At the EAM (force field) level, Mo₆Ta in R3̄m shows an average volume per atom of 15.9 Å^3/atom.
At the r²SCAN level, Ga₂BN₂As in Imm2 shows an average volume per atom of 12.2 Å^3/atom.
According to GGA-PBEsol, InCuTiMg in P4mm has an average volume per atom of 17.2 Å^3/atom.
According to GGA-PBEsol, Cu₂BaP₄ in Fddd has an average volume per atom of 18.2 Å^3/atom.
At the Stillinger-Weber (force field) level, HgCdZn₂Te₃Se in Cm shows an average volume per atom of 29.4 Å^3/atom.
At the GGA-PBEsol level, Ru₄WV₅ in P4/mmm shows an average volume per atom of 13.3 Å^3/atom.
At the PBEsol+D3(BJ) level, CaSnS2 in P4/mmm shows an average volume per atom of 22.6 Å^3/atom.
According to r²SCAN, Al₂GaInB₂As₆ in Pm has an average volume per atom of 20.4 Å^3/atom.
At the GGA-PBEsol level, Pt₃CaP in I4mm shows an average volume per atom of 17.1 Å^3/atom.
At the GGA-PBEsol level, Zn₂HgSSe₂ in Cm shows an average volume per atom of 23.1 Å^3/atom.
At the r²SCAN level, Hf2TiO6 in P42/mnm shows an average volume per atom of 11.8 Å^3/atom.
At the PET-OMAD-S (machine-learned potential) level, ZnSiAsP in I2₁2₁2₁ shows an average volume per atom of 20.0 Å^3/atom.
According to vdW-DF3-opt1, TcNa₂I₆ in R3̄ has an average volume per atom of 33.2 Å^3/atom.
According to MACE-MPA-0 (machine-learned potential), Nb4Ru in C2/m has an average volume per atom of 17.1 Å^3/atom.
At the GGA-PBEsol level, AlHg₂CuSe₄ in Pmn2₁ shows an average volume per atom of 24.8 Å^3/atom.
At the GGA-PBEsol level, Cr₂FeSe₄ in C2/m shows an average volume per atom of 16.8 Å^3/atom.